{"compound": "C2 Ta1 U1", "space_group": "R-3m, no. 166", "system": "ISPIN = 1", "method": "r²SCAN", "density ρ [g/cc]": 14.42, "atomization energy per atom [eV per atom]": 7.73, "DOS(EF) [per eV per atom]": 0.882}
{"compound": "Al3 Gd3 O12 Sc2", "space_group": "P1, no. 1", "lab value": "Al3 Gd3 O12 Sc2 (garnet, Ia-3d): density = 5.82 g/cm³ (single crystal)", "method": "r²SCAN", "density ρ [g/cc]": 6.48, "signed distance to the hull of all other phases (positive above) [meV atom⁻¹]": 70, "atomization energy per atom [eV per atom]": 6.84}
{"compound": "Al1 O4 Ta1", "space_group": "C2/m, no. 12", "method": "a search for hops corrected in HSE06 (with a learned potential, which alone relaxed some or all structures)", "HSE06 diffusion barrier for interstitial copper along the most favourable path [eV]": 0.617}
{"compound": "Al2 La1 Mg4 (201)", "space_group": "P4_2/mnm, no. 136", "method": "r²SCAN", "γ_surf [J/m²]": 0.9}
{"compound": "B2 Bi2 Ca1 O7", "space_group": "Pnma, no. 62", "method": "HSE06 with spin-orbit coupling", "relative weight of the Rashba component in the HSE06 conduction-band-edge spin texture [%]": 0.00, "valley splitting at the valence band maximum (HSE06) [meV]": 0.000, "difference between the minimum direct gap and the fundamental gap (HSE06+SOC) [eV]": 0.00}
{"compound": "In2 Si1 Te1", "space_group": "I-42d, no. 122", "method": "r2SCAN+rVV10", "net magnetization [μB/atom]": 0.0}
{"compound": "Y11RuF36", "space_group": "P1", "method": "r²SCAN", "net magnetization [μB/atom]": 0.0}
{"compound": "Ga1 Ge1 O3", "space_group": "P-31m, no. 162", "method": "r²SCAN", "atomic volume [Å³/atom]": 13}
{"compound": "Fe1 Ge2 Mn3", "space_group": "Ibam, no. 72", "method": "r²SCAN", "lowest energy change on exchanging the positions of two dissimilar atoms [eV]": -0.09}
{"compound": "F1 Se1 Y1", "space_group": "P2_1/m, no. 11", "method": "HSE06", "theoretical electronic band gap [eV]": 3.0}
{"compound": "HfCuSi", "space_group": "I4/mmm", "method": "r²SCAN", "density ρ [g/cc]": 9.90, "signed distance to the hull of all other phases (positive above) [meV atom⁻¹]": -38, "atomization energy per atom [eV per atom]": 5.64, "DOS(EF) [per eV per atom]": 0.28}
{"compound": "Cs1 Ge1 I1 O6", "space_group": "P312, no. 149", "method": "HSE06", "theoretical minimum direct band gap [eV]": 4.85, "theoretical fundamental gap including spin–orbit effects [eV]": 4.67, "density ρ [g/cc]": 4.70, "signed distance to the hull of all other phases (positive above) [meV atom⁻¹]": 24}
{"compound": "Ge1 Li2 Te4 Zn1 (100)", "space_group": "I-4, no. 82", "method": "r2SCAN+rVV10", "ionization potential [eV]": 5.5}
{"compound": "As1 Hg1 Li1 O4", "space_group": "Pnma, no. 62", "method": "HSE06", "theoretical minimum direct band gap [eV]": 2.49}
{"compound": "Al2 Ba1 Ca2 Si2 (001)", "space_group": "Immm, no. 71", "method": "RPBE", "DFT-RPBE adsorption energy E_ads of H [eV]": 0.10}
{"compound": "Ag1 Hf4 Pd1", "space_group": "P4/mmm, no. 123", "method": "r2SCAN+rVV10", "net magnetization [μB/atom]": 0.0}